[DFT-r2SCAN] H4GeNCl3 (R3), cell parameters taken from H4SnNCl3: theoretical electronic band gap = 3.25 eV
[HISS] Pb3ZnSSe3 (Cm), on the lattice of Pb3CdSSe3: theoretical electronic band gap = 1.30 eV
[rVV10] Hf2S2SeTe (Cm), Cm site ordering, fraction of unlike pairs = 30% (remark: doubtful: the gap is so narrow that the bands may be crossed or inverted): theoretical electronic band gap = 0.06 eV
[HSEsol] Hg5BeS4Te2 (P3m1): theoretical electronic band gap = 0.00 eV